Computed values

| compound | symmetry | system | method | remark | result |
|---|---|---|---|---|---|
| fourth intermediate in the aqueous cleavage of the Hf-O bond of Hf(OH)3-OHf(OH)3 (a cluster model of HfO2) by H3PO4 | - | 2 further explicit waters, etchant at 1 mol/L, a path on which the metal first binds the new group; at this point: with the bond whole and a new group other than water on the metal | ωB97M-V/SMD//B3LYP-D4 | - | Hf-O Wiberg bond order (bond to the leaving group) 0.59; central Hf atomic charge (IAO) 1.75 e; IAO charge on the leaving O -0.78 e |
| H adatom on Si-precovered tetragonal WSi2(112) (Si termination plus 7.2 Si adatoms/nm²) | - | 1.24 nm² cell | rev-vdW-DF2 | this method missed its lab check on clean surfaces; the surface itself rearranges; an adsorbed state may be short-lived | E_f [reference species: H2(g)] -0.40 eV; change in adsorption energy relative to the clean surface (positive = weaker binding) 0.17 eV |
| reaction Ru(EtCp)(dmpd)* → Ru(EtCp)* + dmpd* on Ru(10-15) precovered with 5.9 O per nm² | - | 1.69 nm² cell, dmpd: 2,4-dimethylpentadienyl | rev-vdW-DF2 | this method missed its lab check on clean surfaces' barriers; the layer rearranges into a higher form than its reference, and a lower one may exist; the barrier may be far too high, as the path may not begin at the reactant's lowest pose; the search may have missed a lower arrangement of the layer | ETS − EIS, with the adsorbed reactant as initial state 0.81 eV |
| amorphous Ga-Zn mixed oxide with a molar Ga-to-Zn ratio of 5:1 | - | O atom (neighbours Ga at 1.78 Å (which has 4 O), Ga at 1.79 Å (5 O); 2.93 Å from the defect) at an O vacancy (charge 0; the missing O was bonded to 3 Ga; nearest metals Ga at 1.4 Å, Ga at 1.5 Å, Ga at 2.1 Å, Ga at 3.2 Å and Ga at 3.3 Å), 1 eV broadening, energy scale calibrated to ZnO's measured peak | LAK with a full core hole on r²SCAN geometries | such values missed their lab check; a learned potential made the glass | E_onset (O K-edge, σ = 0.25 Mb) 531.50 eV; centre of gravity of the oxygen K-edge X-ray absorption spectrum over 528–548 eV 538.68 eV; O K-edge XANES peak energy (peak 1 of 3) 533.5 eV; energy of the 2nd of 3 peaks in the O K-edge XANES 537.9 eV; O K-edge absorption peak energy (3rd of 3 peaks) 543.5 eV |
| ordered Hf0.5Zr0.5O2 | Pc | Sr substituting for Hf (SrHf), net spin 1 μB at charge +1 and 0 μB at charge 0 | DD-r²SCAN | the same atoms are lower as another defect | configuration coordinate displacement ΔQ for the +1/0 transition 2.89 amu^½ Å; largest single-atom relaxation between charge states +1 and 0 0.23 Å |
| amorphous In-Ga mixed oxide with a molar In-to-Ga ratio of 1:2 | - | O atom (bonded to 1 In and 2 Ga; 3.45 Å from the defect) at an O vacancy (charge 0; the missing O was bonded to 1 In and 2 Ga; nearest metals In at 1.6 Å, Ga at 1.7 Å, Ga at 2.4 Å, Ga at 3.2 Å and Ga at 3.7 Å) | r2SCAN | such values missed their lab check; a learned potential made the glass | C_Q(¹⁷O) 5.37 MHz; asymmetry parameter of the nuclear quadrupole interaction 0.18 |
| α-quartz SiO2 | P3221 | B on Si's site next to interstitial Li, charge +1, spin 1/2, about C1 symmetry, nucleus: Li with 4 O at 1.90 to 2.07 Å, part of the defect, 1.9 Å from the atom with the most spin | HSE06 | - | ⁷Li principal hyperfine coupling constant of smallest magnitude 2.97 MHz; intermediate-magnitude principal value of the ⁷Li hyperfine tensor -6.33 MHz; largest-magnitude principal component of the ⁷Li HFC tensor -7.14 MHz |
| InAl3P4 | P-43m | Li on Al's site, an ordered alloy, in the growth that favours it most, with chemical potentials relative to the elements of -1.19 eV for Li and -1.38 eV for Al | r²SCAN with HSE06 band edges | not checked against measurements | defect formation energy ΔHD,q (q = +3, EF = EV) 2.27 eV; defect formation energy ΔHD,q (q = +2, EF = EV) 2.33 eV; defect formation energy ΔHD,q (q = +1, EF = EV) 2.76 eV; defect formation energy ΔHD,q (q = 0, EF = EV) 2.60 eV; defect formation energy ΔHD,q (q = -2, EF = EV) 4.14 eV; defect formation energy at mid-gap 1.74 eV |
| the reaction Al(CH3)2Cl* → Al(CH3)2* + Cl* on Al/Ir-terminated IrAl(110) precovered with 2.9 PF3 per nm² | - | 1.02 nm² cell | harmonic transition-state theory on rev-vdW-DF2 | this method missed its lab check on clean surfaces' barriers; no saddle was found on the path; may be too fast, as any rise to the separated fragments isn't counted | log10 of the reactive sticking coefficient at 300 °C, neglecting site blocking by the layer 0.0 |
| Ca:Hf0.5Zr0.5O2, tetragonal P42/nmc, 3.12% cation-site substitution with 1.56% compensating and 1.56% additional uncompensated O-site vacancies | - | stress-free, one quasi-random Zr16Hf15CaO62 cell | HSE06 | not checked against measurements | calculated VBM–CBM gap (counting any defect levels) 2.26 eV |
| polar orthorhombic hafnia | Pca21 | Y substituting for Hf (YHf), charge 0, spin 1/2, about C1 symmetry, nucleus: Hf with 7 O at 2.02 to 2.22 Å, 2.2 Å from the atom with the most spin | PBEsol on HSE06 geometries | a lower, rearranged state exists; the defect's images may have set the spin's place; the electron may be partly the host's own; the isotropic part lacks core polarization | isotropic hyperfine coupling constant of ¹⁷⁷Hf -16.3 MHz; axial part (A∥ − A_iso)/2 of the ¹⁷⁷Hf hyperfine tensor -0.36 MHz |
| In on Al's site near the interface of Al2O3 on As-terminated In0.5Ga0.5As(001) | - | 0.2 Å into the amorphous Al2O3 from interface 1, the upper As-terminated (001) face of In0.5Ga0.5As against Al2O3, at a site bonded to 1 As + 4 O | HSE06 | one site in one model; one charge is only metastable; the glass itself may hold the carrier; includes a wider rearrangement of the stack; not converged with the cell's size; this method missed its lab check; includes rebonding | defect transition level above the valence band of In0.5Ga0.5As for charge -1 → -2, without lattice relaxation after the transition 1.01 eV; ionic relaxation energy in charge state -2 after a vertical transition from charge state -1 0.40 eV; configuration coordinate displacement ΔQ for the -1/-2 transition 6.8 amu^½ Å |
| the reaction Zr(N(CH3)2)3Cp(g) + 2 SiCl4(g) + 5 H2(g) → ZrSi2(s) + 3 CH3NCH2(g) + 5/2 C2H4(g) + 8 HCl(g) | - | - | optB88-vdW//rev-vdW-DF2 | this method missed its lab check, putting depositions too far uphill | electronic reaction energy ΔEr 10.51 eV; Gibbs reaction energy at 200 °C, all gases at 1 bar each 5.93 eV; Gibbs reaction energy at 300 °C, all gases at 1 bar each 5.01 eV; Gibbs reaction energy at 400 °C, all gases at 1 bar each 4.10 eV |
| wurtzite AlN with Mg on 25% of the cation sites and Hf on 25% of the cation sites, with the dopants filling adjacent basal planes in turn | - | stress-free, Al24Mg12Hf12N48 cell, single domain | LDA | the same calculation in r2SCAN+rVV10 missed its lab check | piezo coefficient d33 12.8 pm/V; piezo coefficient d31 -5.4 pm/V; piezo coefficient d15 -6.8 pm/V; d33,f piezo coefficient of a clamped thin film (c-axis direction) 6.99 pm/V |
| bare cubic TaN(100), distorted | - | surface N atom (bonded to 4 Ta, and to Hf of the adsorbate; 0.2 Å above the adsorbate-free surface's top heavy atom) beside intact adsorbed Hf(NEtMe)4, coverage 0.65 per nm² | PBEsol ΔSCF on r²SCAN+rVV10 geometries | its lab check passed, but had no case like this; the thin slab distorts; the surface is metastable, as it has a lower form; the slab is probably too thin, so it may be 0.4 eV off | binding energy of the N 1s photoemission line (zero at the Fermi level, calibrated using one measured line) 398.03 eV; ΔBE(N 1s) vs. the substrate peak -0.61 eV |
| dissociation of adsorbed SiHCl3 into SiCl3* and H* on the Co/Si-terminated (100) surface of CoSi at a Cp precoverage of 1.9 nm⁻² | - | 1.56 nm² cell | optB88-vdW//rev-vdW-DF2 | the same calculation in rev-vdW-DF2 missed its lab check on clean surfaces' barriers | ETS − EIS, with the adsorbed reactant as initial state 0.55 eV |
| amorphous In-Ga mixed oxide with a molar In-to-Ga ratio of 3:1 | - | O atom (bonded to 3 In and 1 Ga at 1.93 to 2.24 Å), defect-free, quenched sample 5 | HSE06 on r²SCAN geometries | such values missed their lab check; a learned potential made the glass | C_Q(¹⁷O) 2.52 MHz |
| amorphous In-Ga-Zn oxide (In:Ga:Zn = 4:1:1) | - | Ga atom (bonded to 4 O; 2.44 Å from the defect) at an O vacancy with one H 4.0 Å away (charge -1; as H on metal; the missing O was bonded to 4 In; the metals nearest to the vacant site are In at 1.7 Å, In at 1.9 Å, In at 2.0 Å, Zn at 3.7 Å and Ga at 3.8 Å) | HSE06 on r²SCAN geometries | such values missed their lab check; a learned potential made the glass; metals trap two of the electrons, and in HSE06 such forms are almost never as stable as charge +1 | gallium-71 quadrupolar coupling C_Q 15.0 MHz |
| glassy InGaZnO4 | - | Zn atom (neighbours O at 1.94 and 2.01 Å; H at 1.61 Å; nearest metal Ga at 2.76 Å; 1.61 Å from the defect) at an O vacancy with one H 2.2 Å away (charge -1; as H on metal; the missing O was bonded to 1 Ga and 2 Zn; the metals nearest to the vacant site are Zn at 1.6 Å, Ga at 1.7 Å, Zn at 1.7 Å, Zn at 2.7 Å and Zn at 3.3 Å) | LAK ΔSCF on r²SCAN geometries | not checked against measurements; a learned potential made the glass; it may ionize in a larger cell; metals trap two of the electrons, and in HSE06 such forms are almost never as stable as charge +1; without the cell's charged background, about 0.2 eV higher per unit of positive charge | ΔBE(Zn 2p) relative to the Zn mean in the defect-free film -0.10 eV |
| amorphous In-Zn mixed oxide with a molar In-to-Zn ratio of 5:1 | - | H atom (neighbours In at 1.77 Å (which has 5 O), Zn at 1.85 Å (4 O); nearest O at 2.27 and 2.48 Å) at interstitial H (charge -1; as H on metal; nearest metals In at 1.8 Å, Zn at 1.9 Å, In at 2.8 Å, Zn at 2.9 Å and In at 2.9 Å) | HSE06 on r²SCAN geometries | such values missed their lab check, which had only other elements; a learned potential made the glass; usually not the lowest form at this charge | C_Q(²H) 0.075 MHz; asymmetry parameter of the nuclear quadrupole interaction 0.02 |
| the aqueous cleavage of the Ge-Si bond of Ge(SiH3)(OH)F-SiH3 (a cluster model of SiGe) by F⁻ | - | 3 further explicit waters, etchant at 1 mol/L, associative path | ωB97M-V/SMD//B3LYP-D4 | this method missed its lab check | G(reactant complex) − G(separated reactants) at 25 °C 24.6 kJ mol⁻¹; free energy of intermediate 1 (adduct) at 25 °C with respect to the separated reactants 12.4 kJ mol⁻¹; Gibbs energy of the second transition state relative to the separated reactants, Ge–O forms and Ge–Si breaks, 25 °C 126.8 kJ mol⁻¹; free energy of intermediate 2, with the bond cleaved and a new group on the centre, relative to the isolated reactants at 25 °C 122.1 kJ mol⁻¹; TS3 free energy referenced to the free reactants (H transfer, 25 °C) 124.0 kJ mol⁻¹; product-complex free energy at 25 °C, referenced to the free reactants -25.1 kJ mol⁻¹ |
| dissociation of adsorbed CH3CH2OH into adsorbed CH2CH2OH and H on Ir(111) at an EtCp precoverage of 1.9 nm⁻² | - | 1.61 nm² cell | r²SCAN+rVV10//rev-vdW-DF2 | the same calculation in rev-vdW-DF2 missed its lab check on clean surfaces' barriers; any barrier to entering the layer is left out | transition-state level on the energy profile, with the gas-phase reactant as zero -0.03 eV |
| amorphous La2Si2O7 | - | reaction Si-O + HF → Si-F + H-O of one molecule with one Si-O bond, at one 1.61 Å bond picked for a low transition state, with the attacked Si bonded to 4 O, and the leaving O to 1 Si and 2 La at angles of 121° and 125° to the bond | r²SCAN on r²SCAN+rVV10 geometries | barely checked against measurements; a learned potential made the glass; other bonds change too; probably about 0.2 eV too low, to judge by coupled cluster on molecules; the search is unsure in glasses with a metal; the attacked bond doesn't fully break | transition-state energy relative to the gas-phase molecule and pristine glass -0.43 eV |
| Ti migration along the coincidence-lattice interface of Cu(111) with Si-terminated 3C-SiC(111) | - | matched at 13:9 surface cells, rotated by 13.9°, SiC strained by -1.4% and -1.4% | PBEsol | the same calculation in r2SCAN missed its lab check; an idealized interface | total activation energy for diffusion along [-101] 2.37 eV; total activation energy for diffusion along [1-21] 2.37 eV; minimum activation energy over directions, referenced to bulk diffusion 0.40 eV; difference between grain-boundary and bulk activation energies plus segregation energy (lowest-barrier direction) -0.50 eV |
| ordered GeSe0.25S0.75 | P-1 | Mg in an interstitial position (Mg(i)), an ordered alloy | DD-RSH-CAM | a further charge may be stable; a lower state may be missing; the guest may have taken a host atom's site; this method missed its lab check | lower end of the stable charge-state range 0.00 e |
| aqueous hydrolysis of the Si-O bond of the silicon cluster model SiH(SiH3)2-OH | - | 3 further explicit waters, in pure water, an alternative to the lowest path found, associative path | ωB97M-V/C-PCM//B3LYP-D4 | this method missed its lab check | effective activation Gibbs energy at 25 °C (maximum rise above the lowest preceding minimum, reactants included) 100.3 kJ mol⁻¹ |
| V_O near the Al2O3/InAs(001) interface (In-terminated InAs) | - | 0.4 Å into the amorphous Al2O3 from interface 1, the upper cation-terminated (001) face of InAs against Al2O3, total charge +1, reaction: H in the O vacancy → the vacancy + H on a nearby anion | HISS + transition-state theory with a kT/h prefactor | one path at one site in one model; an end point may not be fully relaxed; not checked against measurements | log10 of the forward rate constant (s⁻¹) from the ZPE-corrected barrier at 125 °C -9.6; log10 of the forward rate constant (s⁻¹) from the ZPE-corrected barrier at 400 °C -0.2; log10 k_−1 (k_−1 in s⁻¹, reverse step, ZPE-corrected) at 125 °C 0.7; log10 k_−1 (k_−1 in s⁻¹, reverse step, ZPE-corrected) at 400 °C 5.9 |
| gaseous La(NH2)(NEtMe)2⁺ | - | doublet, cation of: amidobis(ethylmethylamido)lanthanum | ωB97X-D3(BJ) | - | Hirshfeld charge on La 0.91 e; stockholder (Hirshfeld) charge on the amido ligand -0.25 e; least positive Hirshfeld charge on one ethylmethylamido ligand -0.07 e; most positive Hirshfeld charge on one ethylmethylamido ligand 0.41 e; Hirshfeld Nα − Nβ for the La atom 0.02; spin population of the amido fragment from Hirshfeld analysis 0.02 |
| gas-phase dissociative electron attachment e⁻ + AlCl2(OtBu) → AlCl2 + OtBu⁻ | - | - | CCSD(T)//ωB97X-D3(BJ) | not checked against measurements | minimum energy thermochemically required for the reaction at 0 K 3.17 eV |
| Fe_1 on Rh(110) | - | - | r²SCAN+rVV10 | this method missed its lab check on barriers; the slab's magnetism may be an artefact | surface migration energy by the hopping mechanism, easiest direction 0.450 eV; second-lowest directional hopping barrier for surface diffusion 1.556 eV; exchange diffusion barrier with a surface atom 0.663 eV |
| aluminium phosphide (AlP) | F-43m | in shear on (111) along [-1-12], other stresses relaxed | RPBE | - | shear component of the Cauchy stress at an imposed shear strain of 21% 9.78 GPa; shear component of the Cauchy stress at an imposed shear strain of 24.5% 11.4 GPa |
| the reactant complex of the gas-phase ligand exchange VOCl3 + AlH(CH3)2 → VH(O)Cl2 + Al(CH3)2Cl | - | singlet | r²SCAN-D4//ωB97X-D3(BJ) | not checked against measurements | ΔH(298 K) relative to separated reactants -87.0 kJ mol⁻¹ |